Calculated properties

With HSE06, we obtain for rock-salt NaBr (Fm-3m) an electronic permittivity of 2.74, a refractive index of 1.66, a birefringence of 0.000, a reflectance below the gap of 0.061 and an electronic polarisability of 4.50 Å³ per formula unit. In the lab, it shows an electronic permittivity of 2.62 (NaCl structure, square of refractive index) and a refractive index of 1.64 (single crystal, at 589.3 nm).
Calculations on Mg3Nb2O8 (Cmce) with r2SCAN yield a rms displacement at 298 K (O, a) of 0.082 Å, a rms displacement at 298 K (O, b) of 0.084 Å and a rms displacement at 298 K (O, c) of 0.081 Å.